DFT results

According to scalar-relativistic r²SCAN, the isolated neutral Ti–Se diatomic system (lowest electronic state found, head-on collision, by centre-of-mass energy) (remark: not checked against measurements) has a minimum interatomic separation R$_{min}$ in a collision at 300 eV of 0.782 Å, a minimum interatomic separation R$_{min}$ in a collision at 1000 eV of 0.540 Å and a minimum interatomic separation R$_{min}$ in a collision at 3000 eV of 0.3772 Å.
According to scalar-relativistic r²SCAN, the isolated neutral In–Pt diatomic system (lowest electronic state found, head-on collision, by centre-of-mass energy) (remark: not checked against measurements; lacks spin-orbit coupling, which matters here) has a minimum interatomic separation R$_{min}$ in a collision at 1 eV of 1.917 Å, a minimum interatomic separation R$_{min}$ in a collision at 3 eV of 1.852 Å, a minimum interatomic separation R$_{min}$ in a collision at 10 eV of 1.708 Å, a minimum interatomic separation R$_{min}$ in a collision at 30 eV of 1.513 Å, a minimum interatomic separation R$_{min}$ in a collision at 100 eV of 1.253 Å and a minimum interatomic separation R$_{min}$ in a collision at 300 eV of 1.002 Å.
According to scalar-relativistic LDA, the isolated neutral I–Bi diatomic system (lowest electronic state found, head-on collision, by centre-of-mass energy) (remark: not checked against measurements) has a minimum interatomic separation R$_{min}$ in a collision at 300 eV of 1.058 Å, a minimum interatomic separation R$_{min}$ in a collision at 1000 eV of 0.792 Å and a minimum interatomic separation R$_{min}$ in a collision at 3000 eV of 0.580 Å.
According to scalar-relativistic MP2, the isolated neutral Sc–Tl diatomic system (lowest electronic state found, head-on collision, by centre-of-mass energy) (remark: not checked against measurements; lacks spin-orbit coupling, which matters here) has a minimum interatomic separation R$_{min}$ in a collision at 1 eV of 2.262 Å, a minimum interatomic separation R$_{min}$ in a collision at 10 eV of 1.758 Å, a minimum interatomic separation R$_{min}$ in a collision at 30 eV of 1.471 Å and a minimum interatomic separation R$_{min}$ in a collision at 100 eV of 1.150 Å.
At the scalar-relativistic MP2 level, the isolated neutral Be–C diatomic system (lowest electronic state found, head-on collision, by centre-of-mass energy) (remark: not checked against measurements) shows a minimum interatomic separation R$_{min}$ in a collision at 1000 eV of 0.1584 Å and a minimum interatomic separation R$_{min}$ in a collision at 3000 eV of 0.0754 Å.
At the scalar-relativistic ωB97M-V level, an isolated pair of neutral Fe and Ni atoms (lowest electronic state found, head-on collision, by centre-of-mass energy) (remark: not checked against measurements) shows a minimum interatomic separation R$_{min}$ in a collision at 1000 eV of 0.521 Å and a minimum interatomic separation R$_{min}$ in a collision at 3000 eV of 0.3695 Å.
According to scalar-relativistic PBE0, an isolated pair of neutral Tc and Sb atoms (lowest electronic state found, head-on collision, by centre-of-mass energy) (remark: not checked against measurements) has a minimum interatomic separation R$_{min}$ in a collision at 1000 eV of 0.706 Å and a minimum interatomic separation R$_{min}$ in a collision at 3000 eV of 0.507 Å.
According to scalar-relativistic ωB97M-V, the isolated neutral K–Lu diatomic system (lowest electronic state found, head-on collision, by centre-of-mass energy) (remark: not checked against measurements) has a minimum interatomic separation R$_{min}$ in a collision at 1000 eV of 0.596 Å and a minimum interatomic separation R$_{min}$ in a collision at 3000 eV of 0.4247 Å.
At the scalar-relativistic ωB97M-V level, the isolated neutral I–Lu diatomic system (lowest electronic state found, head-on collision, by centre-of-mass energy) (remark: not checked against measurements) shows a minimum interatomic separation R$_{min}$ in a collision at 1000 eV of 0.740 Å and a minimum interatomic separation R$_{min}$ in a collision at 3000 eV of 0.546 Å.
According to scalar-relativistic LDA, the isolated neutral S–W diatomic system (lowest electronic state found, head-on collision, by centre-of-mass energy) (remark: not checked against measurements; lacks spin-orbit coupling, which matters here) has a minimum interatomic separation R$_{min}$ in a collision at 1 eV of 1.590 Å, a minimum interatomic separation R$_{min}$ in a collision at 3 eV of 1.549 Å, a minimum interatomic separation R$_{min}$ in a collision at 10 eV of 1.447 Å, a minimum interatomic separation R$_{min}$ in a collision at 30 eV of 1.284 Å, a minimum interatomic separation R$_{min}$ in a collision at 100 eV of 1.039 Å and a minimum interatomic separation R$_{min}$ in a collision at 300 eV of 0.812 Å.
At the scalar-relativistic Hartree-Fock level, the isolated neutral Ge–Ag diatomic system (lowest electronic state found, head-on collision, by centre-of-mass energy) (remark: not checked against measurements) shows a minimum interatomic separation R$_{min}$ in a collision at 1000 eV of 0.632 Å and a minimum interatomic separation R$_{min}$ in a collision at 3000 eV of 0.4569 Å.
According to scalar-relativistic ωB97M-V, the isolated neutral Cu–Pt diatomic system (lowest electronic state found, head-on collision, by centre-of-mass energy) (remark: not checked against measurements) has a minimum interatomic separation R$_{min}$ in a collision at 300 eV of 0.877 Å, a minimum interatomic separation R$_{min}$ in a collision at 1000 eV of 0.658 Å and a minimum interatomic separation R$_{min}$ in a collision at 3000 eV of 0.4849 Å.
According to scalar-relativistic LDA, the isolated neutral Rb–Ba diatomic system (lowest electronic state found, head-on collision, by centre-of-mass energy) (remark: not checked against measurements) has a minimum interatomic separation R$_{min}$ in a collision at 1000 eV of 0.699 Å and a minimum interatomic separation R$_{min}$ in a collision at 3000 eV of 0.4939 Å.
At the scalar-relativistic PBE0 level, an isolated pair of neutral Co and Nb atoms (lowest electronic state found, head-on collision, by centre-of-mass energy) (remark: not checked against measurements) shows a minimum interatomic separation R$_{min}$ in a collision at 1 eV of 1.621 Å, a minimum interatomic separation R$_{min}$ in a collision at 3 eV of 1.532 Å, a minimum interatomic separation R$_{min}$ in a collision at 10 eV of 1.387 Å, a minimum interatomic separation R$_{min}$ in a collision at 30 eV of 1.216 Å, a minimum interatomic separation R$_{min}$ in a collision at 100 eV of 0.996 Å and a minimum interatomic separation R$_{min}$ in a collision at 300 eV of 0.796 Å.
According to scalar-relativistic r²SCAN, the isolated neutral Mg–Ru diatomic system (lowest electronic state found, head-on collision, by centre-of-mass energy) (remark: not checked against measurements) has a minimum interatomic separation R$_{min}$ in a collision at 1 eV of 1.894 Å, a minimum interatomic separation R$_{min}$ in a collision at 3 eV of 1.739 Å, a minimum interatomic separation R$_{min}$ in a collision at 10 eV of 1.498 Å, a minimum interatomic separation R$_{min}$ in a collision at 30 eV of 1.250 Å, a minimum interatomic separation R$_{min}$ in a collision at 100 eV of 0.979 Å and a minimum interatomic separation R$_{min}$ in a collision at 300 eV of 0.731 Å.
At the scalar-relativistic PBE0 level, an isolated pair of neutral H atoms (lowest electronic state found, head-on collision, by centre-of-mass energy) (remark: not checked against measurements) shows a minimum interatomic separation R$_{min}$ in a collision at 1 eV of 0.3959 Å, a minimum interatomic separation R$_{min}$ in a collision at 3 eV of 0.3617 Å, a minimum interatomic separation R$_{min}$ in a collision at 10 eV of 0.2871 Å, a minimum interatomic separation R$_{min}$ in a collision at 30 eV of 0.1928 Å and a minimum interatomic separation R$_{min}$ in a collision at 100 eV of 0.0966 Å.